Calculated properties

When ReH2Br6 (P2_1/c, monoclinic) is calculated with r2SCAN+rVV10, the ΔEf is -0.31 eV per atom.
When GaGd3Cl3 (Pm-3m, cubic) is calculated with r2SCAN+rVV10, the volume is 25.8 A^3/atom.
When Al2Ca2SiO7 (P2_1, monoclinic) is calculated with r2SCAN, the Al 3p orbital occupancy per atom is 0.7, the aluminum 3p band centre (filled states only, valence band top at zero) is -3.16 eV, the Si 3p orbital occupancy per atom is 0.9, the silicon 3p band centre (filled states only, valence band top at zero) is -4.18 eV, the O 2p orbital occupancy per atom is 5.2 and the oxygen 2p band centre (filled states only, valence band top at zero) is -2.20 eV.
We ran r2SCAN on the 151Eu Mössbauer spectrum of Eu3TcO6 (R-3) and found that its δ(Eu) relative to EuF3 is -3.2 mm/s.